- tetragonal AlLiS2 (I-42d, No. 122): HSE06 calculated band gap E_g 4.61 eV
- rhombohedral CdF6Rh (R-3, No. 148), with the lattice vectors of HgRhF6: r2SCAN mean NN distance 1.958 Å, Cd-site bond length averaged over the 6 nearest neighbours 2.235 Å
- tetragonal Ca2O6ScTa (P4/mmm, No. 123): MACE-MPA-0 (machine-learned potential) bulk modulus B_0 157 GPa
- tetragonal BInSb2 (P-4m2, No. 115), [100] axis strained by +2%, remaining dimensions unchanged: PET-OMat-S (machine-learned potential) minimum optical phonon frequency ω_min at the Γ point (imaginary modes negative) 30.16 cm-1
- tetragonal AsBaHHg (P4/nmm, No. 129), -1.5% (001) biaxial strain, out-of-plane dimension fixed: r2SCAN density of states within about 0.2 eV of the Fermi energy 0.079 states/eV per atom, strain energy per atom 4.254 meV atom⁻¹, mean in-plane stress σ_∥ (positive = tensile) -1.874 GPa
- monoclinic Br3CdI3Sn2 (Cm, No. 8): LDA mean atomic volume 33.7 Å³/atom
- hexagonal NSc3Zn (P63/m, No. 176): PBEsol c33 188.4 GPa, c44 12.48 GPa, Poisson's ratio (Voigt–Reuss–Hill average) 0.326
- CsGaAsH (P3m1): r²SCAN+D4 average electron effective mass 0.10 mₑ